Calculated properties

InGa₄P₄Sb [#8] by SevenNet-l3i5 (machine-learned potential) (remark: without LO-TO splitting) → highest-frequency Γ mode without LO–TO splitting 330 cm-1
BAl₂N₂As [#156] by WC → direction-averaged hole mass m_h (harmonic mean) 0.328 mₑ
CsTlTcFCl₅ [#99] by SevenNet-l3i5 (machine-learned potential) → formation enthalpy -1.36 eV atom⁻¹
GaAl₃P₂As₂ [#38] by HISS → calculated lowest direct bandgap 2.444 eV